At the DFT (r2SCAN) level, BaAlH5 (Pmn2_1) shows a magnetic moment of 0.0 μB/atom.